* monoclinic Tb₁₆B₄Br₂₃(111̄) surface (space group C2/m, monoclinic), outermost layer Br (out of 3 Br), subsurface Br, Br and Tb: r2SCAN+rVV10 E_vac − E_F 4.16 eV
* hexagonal BaPd₅(101̄1) surface (space group P6/mmm, hexagonal), outermost layer a half-occupied layer of Pd, subsurface BaPd₂: r2SCAN meta-GGA E_vac − E_F 3.57 eV
* Sc4CON2 (space group I4/mmm), (001) surface, ending in Sc2N2 over Sc2CO: r2SCAN meta-GGA E_vac − E_F 3.00 eV
* Mg3Ir3Si8 (space group F-43m), (100) surface, ending in 2 Mg over 2 Si: r2SCAN meta-GGA E_vac − E_F 3.56 eV
* tetragonal Sc₃Ru₂Sn(101) surface (space group P4/mmm, tetragonal), outermost layer Ru, subsurface Sc: r2SCAN meta-GGA E_vac − E_F 3.57 eV
* monoclinic AgMgSn₂Te₄(001) surface (space group P2/m, monoclinic), outermost layer a half-occupied layer of AgSn, subsurface Te: r2SCAN+rVV10 E_vac − E_F 4.50 eV
* rhombohedral ScIr₃Si₇(112̄3) surface (space group R3̄c, rhombohedral), outermost layer Sc, subsurface Si: r2SCAN meta-GGA E_vac − E_F 4.02 eV
* Ba10Cu5O17 (space group P-1), (001) surface, ending in half a plane of Cu over O and BaO: r2SCAN meta-GGA E_vac − E_F 3.62 eV